TASK predicts that N_O-H complex near the a-HfO2/a-In3GaZn2O8 interface (2.6 Å into the amorphous In3GaZn2O8 from interface 1) (remark: one site in one model; a metastable level in HSE06; the passivant doesn't stay bonded at the defect; includes a wider rearrangement of the stack; the same calculation in HSE06 missed its lab check) has a +2/+1 CTL referenced to the VBM of amorphous In3GaZn2O8 of 1.02 eV.

RPBE ΔSCF on r2SCAN+rVV10 geometries predicts that a Si atom (bonded to 4 O) of intact adsorbed Si(OEt)4 on uncovered (111) face of aluminum (coverage 0.91 per nm²) (remark: its lab check passed, but had no case like this; the hole is probably overscreened in this small cell) has a Si 2p3/2 binding energy (referenced to the Fermi level, calibrated to one measured line) of 103.59 eV.

HISS gives a near-interface Ti–H complex (Ti on the Si site) in Si4O5N2/Si(001) (3.1 Å into the Si from interface 1) (remark: one site in one model; shallow levels aren't counted) a stable charge state q for E_F = E_V (Si) of 0.00 e and an equilibrium charge state at E_F = E_C in Si of -1 e.

HISS gives Sn on Si's site next to a vacancy of Si in alpha-quartz SiO2 (P3221) (net spin 0 μB at charge 0 and 1 μB at charge -1) (remark: a lower electronic state was found; the same atoms are lower as another defect; one vibration describes it poorly; such values missed their lab check) an electron–phonon coupling strength (Huang–Rhys factor) in charge state 0, from the geometry of charge state -1 of 46, an effective phonon energy at charge 0, 0/-1 configuration coordinate of 90 meV, an electron–phonon coupling strength (Huang–Rhys factor) in charge state -1, from the geometry of charge state 0 of 110 and an effective phonon energy at charge -1, 0/-1 configuration coordinate of 30 meV.